Computed values

Sr5Al3F19 (strontium aluminum fluoride) (I4/m) was studied in r²SCAN with spin–orbit coupling, where its valence-band spin splitting Δv equals 0.00 meV, its valence-band spin-splitting coefficient α equals 0.00 eV Å, its conduction band spin-splitting energy equals 0.00 meV and its k-linear conduction-band spin-splitting coefficient equals 0.00 eV Å. C4H14Br4N2Pb (P-1) was studied in r²SCAN with spin–orbit coupling, where its valence-band spin splitting Δv equals 0.00 meV, its valence-band spin-splitting coefficient α equals 0.00 eV Å, its conduction band spin-splitting energy equals 0.00 meV and its k-linear conduction-band spin-splitting coefficient equals 0.00 eV Å.